* RbNa2Ag3P2 [#166]: a fit to the RPA's screening (on r2SCAN's bands) screening wave vector 1.16 Å⁻¹